MnCu3Al4 in P4/mmm, (110) surface, 8.2 Å film by HISS (remark: doubtful: it includes the strain energy of another functional's geometry) → surface energy σ 0.98 J/m2
AgPt₄ in No. 12 by vdW-DF-cx (remark: doubtful: it includes the strain energy of another functional's geometry) → enthalpy of formation 0.03 eV atom⁻¹
Cd5S3Te2 in R3m, (11-20) surface, 6.4 Å film by hybrid DFT (HSE06) → ionization potential 6.03 eV
Al₂AuBaGe(100) surface in No. 107, 6.6-Å-thick slab by SOGGA (remark: doubtful: it includes the strain energy of another functional's geometry) → surface energy σ 1.02 J/m2
Rh2InP in Pmmn, (100) surface, 5.3 Å film by hybrid DFT (HSE06) → work function Φ 4.75 eV
AgFeO₂ (silver iron oxide) in No. 15, (001)-oriented surface, 5.0-Å-thick slab by CHGNet 0.3.0 (machine-learned potential) → surface energy σ 0.36 J/m2
SSe₃SiSn₂ in No. 8 by DFT (r2SCAN) → harmonic mean of the directional hole effective masses 0.230 m_0
IrRhW₂(110) surface in No. 123, 7.7-Å-thick slab by DFT (r2SCAN) → DOS within ~0.2 eV of EF 0.936 states/eV per atom
CsH (caesium hydride) in No. 187, Rb_Cs center, site fraction 1/18 by WC → computed widest band gap in the vicinity of the Fermi level 2.531 eV, computed E_gap (HOMO-LUMO) 2.531 eV; vs experiment: CsH (Fm-3m): band gap = 4.4 eV (at zero pressure)
AgPRuSr(100) surface in No. 129, 6.0-Å-thick slab by DFT (LDA) → DOS within ~0.2 eV of EF 0.617 states/eV per atom
Al₆CuNiRh₄ in No. 12 by HISS (remark: doubtful: the cells may differ in a second way, such as a distortion that only some of them made, so their differences needn't come from the stated change) → DOS within ~0.4 eV of EF 0.234 states/eV per atom
RuTi₃(110) surface in No. 225, 11.0-Å-thick slab by BLYP → work function Φ 3.78 eV
CuLaRuY in No. 216 by SevenNet-l3i5 (machine-learned potential) → mean atomic volume 21.8 A^3/atom
La₂OSe₂(110) surface in No. 36, 4.0-Å-thick slab by optPBE-vdW → electron affinity 3.06 eV
HgZn3S4 in R3m, neutral S vacancy (site 4 of 8), 48-atom cell by B3LYP → computed widest band gap in the vicinity of the Fermi level 1.667 eV, computed E_gap (HOMO-LUMO) 1.667 eV
InAlPSb in P3m1, (11-20) surface, 4.2 Å film by DFT (r2SCAN) → mean nearest-neighbor separation 2.428 Å, vertical distance between the film's topmost and bottommost nuclei 2.884 Å, min. internuclear distance 2.300 Å
Al₂FeTa₆ in No. 189 by PBEsol+DMFT → computed Eg 0.00 eV
In₅Ni₂Zr in No. 139 by hybrid DFT (HSE06) → DOS within ~0.2 eV of EF 0.291 states/eV per atom
PtS₅Se₅Sn₄ in No. 8, 2D sheet, 1-layer-thick film by rev-vdW-DF2 (remark: doubtful) → electron affinity 5.23 eV
MgSnN₂ (magnesium tin nitride) in No. 122, Ga_Sn center, site fraction 1/8 by DFT-PBEsol (remark: doubtful) → total magnetization of the cell 0.176 μB, maximum local spin moment 0.023 μB
CaS₅Sn₂ in No. 59, 2D sheet, N = 3 layers by rVV10 → electron affinity 5.40 eV
Hf6FeGe2 in P31m, neutral Fe-on-Ge antisite, 27-atom cell by DFT (r2SCAN) → average outward displacement of the defect's nearest neighbors -0.034 Å, maximum displacement of a host atom from its unrelaxed position 0.141 Å
AsNaS₂(001) surface in No. 15, 13.7-Å-thick slab by TASK → electron affinity 3.19 eV
GeNi₃Rh₄(100) surface in No. 139, 5.7-Å-thick slab by hybrid DFT (HSE06) → net magnetization 0.82 μ_B/atom